Calculated properties

crystal; space group; case; method; remark; average electron effective mass [mₑ]
Cs2GeI6Sn; #160; 2 + 2 superlattice; LAK; -; 0.07
stannite CdCu2GeS4; -; -; r2SCAN; -; 0.14
SnGeSi6; I-4; 1 + 1 superlattice; PBEsol; doubtful; 0.26
Ge4N4SO; Cm; -; MGGAC; -; 0.30